Computed values

Calculations on rhombohedral Ti3N (space group R-3c) with r2SCAN meta-GGA yield an interband contribution to ε_2 at 3 eV of 13 and an interband contribution to ε_2 at 5 eV of 8.1.
With r2SCAN meta-GGA, we obtain for V3Fe4Zn (space group R-3m) an interband contribution to ε_2 at 3 eV of 20 and an interband contribution to ε_2 at 5 eV of 8.4.
With r2SCAN meta-GGA, we obtain for orthorhombic In2Rh2Mg7 (space group Immm) an interband contribution to ε_2 at 0.5 eV of 59, an interband contribution to ε_2 at 0.75 eV of 54, an interband contribution to ε_2 at 1 eV of 40, an interband contribution to ε_2 at 1.25 eV of 26, an interband contribution to ε_2 at 1.5 eV of 20 and an interband contribution to ε_2 at 2 eV of 18.
Calculations on orthorhombic Zr3N (space group Cmme) with r2SCAN meta-GGA yield an interband contribution to ε_2 at 3 eV of 11 and an interband contribution to ε_2 at 5 eV of 8.1.
Calculations on Zr6In2ON (space group I4/mmm) with r2SCAN meta-GGA yield an interband contribution to ε_2 at 0.5 eV of 72, an interband contribution to ε_2 at 0.75 eV of 42, an interband contribution to ε_2 at 1 eV of 34, an interband contribution to ε_2 at 1.25 eV of 22, an interband contribution to ε_2 at 1.5 eV of 17 and an interband contribution to ε_2 at 2 eV of 20.
With r2SCAN+rVV10, we obtain for Ca4BiAsN (space group I4mm) an interband contribution to ε_2 at 3 eV of 2.2 and an interband contribution to ε_2 at 5 eV of 9.4.
With r2SCAN meta-GGA, we obtain for YRh2Ga2 (space group I4/mmm) an interband contribution to ε_2 at 3 eV of 7.9 and an interband contribution to ε_2 at 5 eV of 6.7.
Calculations on orthorhombic GaW5Ta6 (space group Immm) with r2SCAN meta-GGA yield an interband contribution to ε_2 at 3 eV of 18 and an interband contribution to ε_2 at 5 eV of 18.
With r2SCAN meta-GGA, we obtain for La2Au4Ga3Si (space group P-4m2) an interband contribution to ε_2 at 3 eV of 9.1 and an interband contribution to ε_2 at 5 eV of 7.2.
With r2SCAN meta-GGA, we obtain for orthorhombic PtNi3La4 (space group Pmm2) an interband contribution to ε_2 at 3 eV of 13 and an interband contribution to ε_2 at 5 eV of 7.0.
Calculations on Ba2PtBi2 (space group C2/m) with r2SCAN+rVV10 yield an interband contribution to ε_2 at 3 eV of 9.7 and an interband contribution to ε_2 at 5 eV of 7.4.
With r2SCAN meta-GGA, we obtain for hexagonal InNiPr (space group P-62m) an interband contribution to ε_2 at 0.5 eV of 57, an interband contribution to ε_2 at 0.75 eV of 37, an interband contribution to ε_2 at 1 eV of 29, an interband contribution to ε_2 at 1.25 eV of 25, an interband contribution to ε_2 at 1.5 eV of 22 and an interband contribution to ε_2 at 2 eV of 25.